Within DFT (PBEsol), an N vacancy in an a-HfO2 stack contacted on both sides by TiN(001) electrodes (electrode side of interface 1, 4.2 Å from the interface, 6 Ti neighbours, 8.6×10¹³ /cm²) (remark: one site in one model; only its sign was checked against measurements) is found to have a shift of the electron barrier (positive if the effective work function rises) of 0.00 eV. P_O in IGZO (InGaZnO4) in #10 (cation-ordered structure, O site coordinated by 3 In + 1 Zn, average distance 2.12 Å, total magnetic moment 0 μB for q = +7 and 1 μB for q = +6, metastable configuration for q = +7) was studied in DD-r2SCAN (remark: it has rearranged away from the named sites; one charge is never the lowest (negative U); an unsure charge correction; one vibration describes it poorly; from an extrapolated curve; such barriers missed their lab check, and real ones can be far lower), where its Marcus capture barrier (electron capture at charge +7) equals 0.30 eV and its Marcus capture barrier (hole capture at charge +6) equals 0.02 eV. Within ωB97X-D3(BJ), gaseous MoPhCl5⁻ (doublet, anion of: pentachloro(phenyl)molybdenum) is found to have a Hirshfeld charge on the Mo atom of 0.63 e, a Hirshfeld charge on the phenyl ligand of -0.39 e, a least positive Hirshfeld charge on one Cl atom of -0.31 e, a most positive Hirshfeld charge on one Cl atom of -0.20 e, a Hirshfeld spin population on the Mo atom of 0.84 and a Hirshfeld spin population on the phenyl ligand of 0.01. Within HSE06 hybrid DFT, Y_La in hexagonal lanthana (ground-state structure at each charge state q) (remark: the supercell may bias an open shell's anisotropy; not checked against measurements) is found to have a transition level above the valence band top at a hydrostatic volume change of -1.5% (+1/0) of 0.400 eV, a transition level above the valence band top at a hydrostatic volume change of +1.5% (+1/0) of 0.498 eV, a transition level above the valence band top at +2% biaxial strain in the (001) plane (+1/0) of 0.493 eV, a transition level above the valence band top at -1% strain under uniaxial stress along [100] in the most favourable orientation (+1/0) of 0.401 eV and a transition level above the valence band top at +1% strain under uniaxial stress along [100] in the most favourable orientation (+1/0) of 0.442 eV. the gas-phase dissociation GaMe2(OEt)⁻ → GaMe2 + OEt⁻ was studied in ωB97M-V//ωB97X-D3(BJ) (remark: not checked against measurements; the ion is at best metastable), where its dissociation energy at 0 K equals 2.45 eV. Within one-shot HSE06 on r2SCAN+rVV10 orbitals and geometries, an isolated slab with 2 metal-atom layers built from bulk ferroelectric Pca21 HfO2 in the (111) orientation (P ∥ c, 4 H2O(ads) per face, 45 Å² cell) (remark: not checked against measurements; some molecules are loosely bound and turn easily; sensitive to the arrangement of H) is found to have a change in ionisation energy from the bare film (from the bulk band edge, mean of both faces) of -1.47 eV. an adatom of S on free-standing monolayer 1T-SnS2 was studied in r2SCAN+rVV10 with spin–orbit coupling (remark: one charge is never the lowest in HSE06 (negative U); such values missed their lab check), where its transition level above valence band (+2/+1) equals 0.30 eV, its transition level below conduction band (+2/+1) equals 1.66 eV, its transition level relative to the vacuum level (+2/+1) equals -6.81 eV, its transition level above valence band (+1/0) equals 0.33 eV, its transition level below conduction band (+1/0) equals 1.63 eV and its transition level relative to the vacuum level (+1/0) equals -6.78 eV. Within r2SCAN meta-GGA, the (11-20) facet of gallium(III) nitride (GaN) in #186 (wurtzite, 19.1 Å thick slab, relaxed (1×1) surface cell, cleaved across the 1.59 Å interlayer spacing, mixed Ga/N termination on both faces, Ga atom 1.55 Å below the topmost atom) is found to have an outward displacement from the bulk site of 0.05 Å, a lateral displacement from the bulk site of 0.02 Å, a Bader charge of 1.63 e and a shortest Ga-N distance of 1.919 Å. Within PBEsol on rescaled r2SCAN geometries, brittle cleavage on a (111) plane containing an interstitial carbon layer in aluminum (Al) in #225 (3.63 C atoms/nm² (1 per 4 primitive surface cells), charge-neutral supercell, cleaved between atomic layers 2.30 Å apart) (remark: not checked against measurements) is found to have a change in the rigid work of separation per C atom (from the pure crystal's) of 0.77 eV, a peak traction (in rigid separation, estimated at r2SCAN's peak opening) of 15.2 GPa and a relative change in the peak traction (from the pure crystal's, estimated at r2SCAN's peak opening) of 25.0 %. Within DFT-LDA, rutile TiO2 with 1 Al for Ti and 1 Ta for Ti in 8 formula units (lowest arrangement found, (110) film clamped to the lattice of MoO2, space group Cm, the ideal rutile cell's axes a ≤ b) (remark: the same calculation in r2SCAN+rVV10 missed its lab check; for one orientation of the dopants; the cell is polar, so this may be a frozen ferroelectric's response; r2SCAN+rVV10 missed a lab check of how strain shifts anatase's soft mode; undoped rutile TiO2 comes out much too soft) is found to have a soft-mode frequency along a of 170 cm-1, a soft-mode frequency along b of 170 cm-1, a soft-mode frequency along c of 116 cm-1, a soft-mode share of the ionic permittivity along a of 0.28, a soft-mode share of the ionic permittivity along b of 0.28 and a soft-mode share of the ionic permittivity along c of 0.31. Within HSE06 (partly with r2SCAN force constants) + T-matrix and Boltzmann transport, Sb_P in cubic aluminium phosphide (N_defect = 1E+20 cm-3, zero defect charge) (remark: the same calculation in r2SCAN missed its lab check) is found to have a lattice thermal conductivity at 300 K (with only the defect's mass change) of 46.9 W/(m K) and a lattice thermal conductivity at 300 K (with only the defect's force-constant change) of 88.5 W/(m K). A Mo atom (bonded to 6 C) of intact adsorbed Mo(CO)6 on bare, distorted (100) surface of cubic TaN (adsorbed at a surface density of 0.65 × 10¹⁴ per cm²) was studied in r2SCAN ΔSCF on r2SCAN+rVV10 geometries (remark: its lab check passed, but had no case like this; the thin slab distorts; the surface is metastable, as it has a lower form; the slab is probably too thin, so it may be 0.4 eV off; its calibration, in a metal, may not carry over; less sure for a transition metal in a compound), where its core-level Mo 3d5/2 binding energy (from the Fermi level, calibrated to one measured line) equals 228.13 eV. Va_Sn in tetragonal rutile stannic oxide (ground-state structure at each charge state q) was studied in r2SCAN meta-GGA (remark: the same atoms are lower as another defect; a doubtful state; the spin is unsure; not checked against measurements), where its lowest principal value of the elastic dipole (positive if it expands the crystal) (charge 0) equals -5.3 eV, its middle principal value of the elastic dipole (positive if it expands the crystal) (charge 0) equals 4.6 eV and its highest principal value of the elastic dipole (positive if it expands the crystal) (charge 0) equals 18.7 eV. Within r2SCAN+rVV10, the reaction 1/2 N2(g) → N(surface) on bare Cu(100) following nitrogen adsorption, 1.0 × 10¹⁴ cm⁻² N added (1.01 nm² surface cell) (remark: this method missed its lab check) is found to have a mean reaction energy (from zero up to this coverage) of 0.18 eV. Pd2In3 in #164 was studied in DFT (PBEsol) (remark: not checked against measurements), where its electron-phonon coupling constant λ equals 0.241, its transport electron-phonon coupling constant λ_tr (along a) equals 0.255, its transport electron-phonon coupling constant λ_tr (along c) equals 0.241 and its logarithmic average phonon energy ω_log equals 11.3 meV. Within rev-vdW-DF2, CH3NCNCH3 adsorbed on Si-terminated CoSi2(111) precovered with 5.4 Cl per nm² (1.12 nm² cell) (remark: the surface itself rearranges; the layer has a lower arrangement that the search missed) is found to have a net Bader charge on the adsorbate of -1.15 e, a work function change on adsorption of -0.44 eV and a highest harmonic wavenumber of the adsorbate of 3044 cm-1.